ordered ScGa0.5Al0.5O3 in Cm, -3% strain applied along the [010] axis by MACE-MPA-0 (machine-learned potential) -> elastic strain energy 8.837 meV atom⁻¹, uniaxial stress (+ tensile, − compressive) -8.448 GPa
sodium gold oxide NaAu3O2 in P-3m1 by HSE06@PBE -> theoretical band gap Eg 2.18 eV